Q: What does GFN1-xTB (tight binding) give for Al4PAs3 (Amm2)?
A: The volume per atom is 22 Å^3/atom.

Task: estimate the SevenNet-0 (machine-learned potential) result for MoWO6 (P4mm) (-1.6% biaxial strain in the (001) plane).
Answer: volume per atom 14 Å^3/atom

Q: What does EAM (force field) give for Ti2CoCu (P4mm)?
A: The min. optical phonon freq. at Γ (imag. as negative) is 173.2 cm^-1.

Q: What does rev-vdW-DF2 give for Ge2AsScO5 (P3m1)?
A: The DOS within ~0.2 eV of E_F is 0.292 states/eV per atom.

Q: What does PBEsol give for Cd4S2SeTe (P3m1)?
A: The a-axis length is 4.269 Å, the c is 14.00 Å, the density is 5.415 g/cm^3 and the avg. NN distance r_NN is 2.570 Å.

Task: estimate the vdW-DF-cx result for Ba2SrSn3O9 (P4/mmm) (remark: doubtful: it includes the strain energy of another functional's geometry).
Answer: formation energy from the elements -2.5 eV/atom

Task: estimate the GLLB-SC result for BaCdF4 (R-3m).
Answer: computed VBM–CBM gap 7.6 eV

Task: estimate the PBEsol result for In2GeSiO7 (Cm) (remark: doubtful).
Answer: a-axis length 6.520 Å

Task: estimate the PBEsol result for a 2D sheet of In2TeSe (under an in-plane biaxial strain of +0.75%) (remark: doubtful).
Answer: conduction band minimum below the vacuum level 4.3 eV

Task: estimate the PBEsol result for HfTiNb2N4 (P2/m).
Answer: volume per atom 10 Å^3/atom

Q: What does PBE give for ReMoO6 (P4/nmm)?
A: The polycrystalline shear wave velocity is 4.007 km s⁻¹ and the Debye temperature derived from elastic moduli is 553.6 K.

Q: What does mBJ give for Li2TaNbO6 (R-3)?
A: The hole eff. mass (directional harmonic avg.) is 2.093 m₀.

Experimentally, Li3Bi (Fm-3m) has a density of 5.03 g/cm³ (X-ray density).
Q: What does PBEsol give for Li3Bi (P6_3/mmc)?
A: The a-axis length is 4.743 Å, the c is 8.427 Å, the density is 4.649 g/cm^3, the avg. NN distance r_NN is 2.737 Å, the d_min(Li–first shell) is 2.737 Å and the maximum distance from Li to its first-shell neighbors is 3.111 Å.

Q: What does MACE-MPA-0 (machine-learned potential) give for rock-salt LaAs (Fm-3m) (-2% (001) biaxial strain) (remark: without LO-TO splitting)?
A: The maximum zone-center phonon frequency (no LO-TO splitting) is 144 cm^-1.

Q: What does r2SCAN give for CsTlF3 (Fm-3m)?
A: The hole eff. mass (directional harmonic avg.) is 0.966 m₀.

Q: What does PBEsol give for TiVSi4 (Amm2) (-2.4% biaxial strain in the (010) plane)?
A: The mean in-plane stress σ_∥ (positive = tensile) is -6.434 GPa.

Q: What does PET-MAD-S 1.6 (machine-learned potential) give for CdZnS2 (R3m)?
A: The formation energy from the elements is -0.9 eV/atom.

Task: estimate the r2SCAN result for GaAl2InO6 (R3).
Answer: conduction-band effective mass 0.32 m₀

Q: What does r2SCAN give for Cd3MnAs2I2 (P3m1) (FM ordering)?
A: The highest spin magnetic moment among all atomic sites is 4.281 μB.

Task: estimate the r2SCAN result for Sn2GeN4 (P2_1/m).
Answer: computed smallest direct gap 0.982 eV

Task: estimate the PET-OMAD-S (machine-learned potential) result for chalcopyrite CuGaTe2 (I-42d).
Answer: volume per atom 27 Å^3/atom

Task: estimate the mBJ result for ScGaAlN3 (I4mm) (remark: doubtful).
Answer: conduction-band effective mass 0.41 m₀

Q: What does r2SCAN give for a 2D sheet of MnSb2F12 (uniaxially strained in-plane by -0.75%, normal to a shortest lattice vector)?
A: The net spin moment is 0.3 μB/atom.

Q: What does GFN1-xTB (tight binding) give for Ga4PAs3 (P3m1)?
A: The volume per atom is 24 Å^3/atom.